crystal; system; functional; remark; ¹⁷O Fermi contact term [MHz]; anisotropic ¹⁷O hyperfine coupling constant b (A∥ = a + 2b) [MHz]
sapphire (Al2O3); hafnium–magnesium complex (HfAl–MgAl), charge -1, spin 1/2, about C3 symmetry, nucleus: O with 2 Al at 1.82 Å, 1 Mg at 2.13 Å and 1 Hf at 2.14 Å, 2.14 Å from the atom with the most spin, mean of 3 alike; r²SCAN on HSE06 geometries; in a test radical the isotropic part was over 25% off the all-electron value; -13.8; -2.68
ferroelectric orthorhombic HfO2; fluorine–yttrium complex (FO–YHf), charge +1, spin 1/2, on the O site with 3 Hf at a mean 2.10 Å, about C1 symmetry, nucleus: O with 3 Hf at 2.04 to 2.28 Å, 2.39 Å from the atom with the most spin; r²SCAN on HSE06 geometries; "the electron may be partly the host's own; in a test radical the isotropic part was over 25% off the all-electron value"; -44.4; -43.4